{"compound": "silicon", "system": "Sb at a substitutional site next to Cl in an interstitial position, charge 0, atom: Sb with 6 Si at 2.53 to 3.04 Å and 1 Cl at 2.69 Å, part of the defect", "method": "PBEsol ΔSCF on r2SCAN geometries", "remark": "such values missed their lab check, which had only other elements; one k-point can split like atoms by about 0.3 eV", "Sb 3d core-level binding energy shift relative to substitutional Sb on the Si site in charge state +1 [eV]": -1.00}